Simulation summary

Formula, Case, Method, Remark, "Initial-state contribution to the Sr 3d XPS binding-energy shift from the pristine crystal, averaged over 8 atoms 3.4 Å from the defect centre [eV]", "Initial-state Ti 2p BE shift vs. pristine bulk (one atom, 4.0 Å from defect center) [eV]"
antiferrodistortive SrTiO3, "substitutional Au impurity at the Ti site, charge +1", r²SCAN, "such values missed their lab check, which had only other elements", -0.01, 0.08